TaNiGe (space group No. 62) | r2SCAN meta-GGA | mean Bader basin volume (Ta) 14.4 Å³ | mean Bader basin volume (Ni) 12.2 Å³ | mean Bader basin volume (Ge) 15.2 Å³
Ag2CrV2S6 (space group No. 12) | r2SCAN meta-GGA | mean Bader basin volume (Ag) 26.2 Å³ | mean Bader basin volume (Cr) 9.3 Å³ | mean Bader basin volume (V) 9.1 Å³ | mean Bader basin volume (S) 23.2 Å³
La2Pd4Sn3 (space group No. 64) | r2SCAN meta-GGA | mean Bader basin volume (La) 22.3 Å³ | mean Bader basin volume (Pd) 21.4 Å³ | mean Bader basin volume (Sn) 21.9 Å³
Ho2CuB8O16 (space group No. 55) | r2SCAN+U | mean Bader basin volume (Ho) 12.7 Å³ | mean Bader basin volume (Cu) 9.2 Å³ | mean Bader basin volume (B) 1.4 Å³ | mean Bader basin volume (O) 13.5 Å³